{"compound": "gas-phase reaction Si(OCH3)3(CH2CH2CH3) + Si(NH2)4 → Si(NH2)(OCH3)2(CH2CH2CH3) + Si(NH2)3(OCH3)", "system": "second reactant: a molecular model of an amino group; surface modeled: silicon nitride", "method": "PBE0-D3(BJ)//ωB97X-D3(BJ)", "remark": "not checked against measurements", "enthalpy change from reactants to products at 298 K [kJ/mol]": 0.3}
{"compound": "metathesis reaction MoI4 + Al(CH3)2Cl → MoClI3 + Al(CH3)2I in the gas phase", "method": "CCSD(T)//ωB97X-D3(BJ)", "remark": "not checked against measurements", "enthalpy change from reactants to products at 298 K [kJ/mol]": 28.0}
{"compound": "the gas-phase ligand exchange MoOCl4 + SiH(CH3)3 → MoH(O)Cl3 + SiCl(CH3)3", "method": "CCSD(T)//ωB97X-D3(BJ)", "remark": "not checked against measurements", "enthalpy change from reactants to products at 298 K [kJ/mol]": -64.2}
{"compound": "gas-phase reaction Si(tBu)(NMe2)3 → SiH(NMe2)3 + Me2C=CH2", "method": "ωB97M(2)//PBE0-D3(BJ)", "remark": "not checked against measurements", "reaction enthalpy change, ΔH_rxn (298 K) [kJ/mol]": 91.5}
{"compound": "gas-phase reaction MoH2Cp2 → MoCp2 + H2", "method": "CCSD(T)//PBE0-D3(BJ)", "remark": "not checked against measurements", "molar enthalpy of reaction at 298 K [kJ/mol]": 130.6}
{"compound": "gas-phase reaction WCl6 + HI → WCl5I + HCl", "method": "CCSD(T)//ωB97X-D3(BJ)", "remark": "the same calculation in ωB97M-V missed its lab check on transition metals' reaction enthalpies", "enthalpy change from reactants to products at 298 K [kJ/mol]": 1.8}
{"compound": "the gas-phase ligand exchange Nb((CH3)3CN)(N(CH3)2)3 + AlH3 → NbH((CH3)3CN)(N(CH3)2)2 + AlH2(N(CH3)2)", "method": "PW6B95-D3(BJ)//ωB97X-D3(BJ)", "remark": "not checked against measurements", "enthalpy change from reactants to products at 298 K [kJ/mol]": -9.6}
{"compound": "gas-phase reaction W(NMe2)6 → WH(NMe2)5 + MeN=CH2", "method": "ωB97M-V//PBE0-D3(BJ)", "remark": "not checked against measurements", "reaction enthalpy change, ΔH_rxn (298 K) [kJ/mol]": 162.8, "Gibbs free energy of reaction at 298 K and 1 bar [kJ/mol]": 95, "Gibbs free energy of reaction at 500 K and 1 bar [kJ/mol]": 50, "Gibbs free energy of reaction at 700 K and 1 bar [kJ/mol]": 7}